Computed values

According to LDA, Ga2Se2Te (R-3m) (remark: without LO-TO splitting) has a highest-frequency Γ mode without LO–TO splitting of 228 cm⁻¹.